Pb4SeTe3 [P-1], Bi atom occupying a Pb lattice site (next to 1 Se and 5 Te), 1 in 16 by DFT-LDA (remark: doubtful: it includes the strain energy of another functional's geometry) => substitution energy 0.8 eV
Sr2MnPt3Si4 [C222], Cu atom occupying a Pt lattice site (4-fold site), 1 in 9 by r2SCAN meta-GGA => substitution energy 1.7 eV
Co3ZnGa2 [P4/mmm], Fe atom occupying a Co lattice site (next to 8 Ga), 1 in 12 by SOGGA (remark: doubtful: it includes the strain energy of another functional's geometry) => substitution energy 0.5 eV
SrAl2P2 [P6_3/mmc], Ga atom occupying an Al lattice site, 1 in 12 by SG4 => substitution energy 0.0 eV
scheelite yttrium niobate, Te atom occupying a Nb lattice site, 1 in 10 by GGA-PBEsol => substitution energy 7.1 eV
MgZn3Se2Te2 [P3m1], Fe atom occupying a Zn lattice site (next to 1 Se and 3 Te), 1 in 12 by HSE06 hybrid DFT (remark: doubtful: it includes the strain energy of another functional's geometry) => substitution energy 0.5 eV
In2Se5 [P1], Bi substituting for Se (site 4 of 5), 1 in 20 by rVV10 => substitution energy 0.6 eV
Cu2ZnSiS2Se2 [Fmm2], Ga atom occupying a Si lattice site, 1 in 4 by PET-OMat-S (machine-learned potential) => substitution energy -0.4 eV
In4Ga2AsSb5 [P3m1], Hg atom occupying an In lattice site (site 2 of 4), 1 in 12 by DFT-LDA => substitution energy 0.6 eV
ScTiPd6 [P4/mmm], Au substituting for Pd (next to 8 Pd and 4 Ti), 1 in 24 by rev-vdW-DF2 (remark: doubtful: it includes the strain energy of another functional's geometry) => substitution energy -0.1 eV
CaMgSn6 [P4/mmm], Y substituting for Ca, 1 in 4 by HSE06 hybrid DFT => substitution energy -0.4 eV
C11b Cr2Al [I4/mmm], Ta atom occupying a Cr lattice site, 1 in 18 by r2SCAN meta-GGA => substitution energy 0.5 eV
In2Ga3Sb5 [F222], S atom occupying a Sb lattice site (next to 4 Ga and 2 Sb), 1 in 15 by GGA-PBEsol => substitution energy -0.4 eV
tellurium disulfide [C2], Bi atom occupying a S lattice site, 1 in 16 by r2SCAN+D3(BJ) => substitution energy 0.4 eV
M'-gadolinium tantalate, Te atom occupying a Ta lattice site, 1 in 4 by r2SCAN meta-GGA => substitution energy 8.1 eV
BaAu3Ge [C2/m], Zn substituting for Au (4-fold site), 1 in 18 by HSE06 hybrid DFT => substitution energy 0.3 eV
A15 Cr3Ir, Ru atom occupying a Cr lattice site, 1 in 24 by MACE-MPA-0 (machine-learned potential) => substitution energy 0.2 eV
SrPt4Ga2Al [R-3m], Ca atom occupying a Sr lattice site, 1 in 4 by HSE06 hybrid DFT (remark: doubtful: it includes the strain energy of another functional's geometry) => substitution energy 0.0 eV
B20 nickel monosilicide [P2_13], In atom occupying a Si lattice site, 1 in 16 by HSE06 hybrid DFT => substitution energy 0.7 eV
Pd12AgSn3 [P4/mmm], Bi substituting for Sn (site 1 of 2), 1 in 6 by GGA-PBEsol => substitution energy 1.0 eV
IrAg2CuAl4 [P3m1], Ni atom occupying an Ir lattice site, 1 in 4 by GGA-PBEsol => substitution energy 0.6 eV
MgTi5N6 [C2/m], Sn substituting for Ti (site 1 of 3), 1 in 15 by PET-OMAD-S (machine-learned potential) => substitution energy 6.4 eV
CoPt7 [Fm-3m], Cu atom occupying a Co lattice site, 1 in 4 by r2SCAN meta-GGA (remark: doubtful) => substitution energy -0.1 eV
MgLa2Cu4Si3 [P-4m2], Ca atom occupying a Mg lattice site, 1 in 4 by GGA-PBEsol => substitution energy 0.7 eV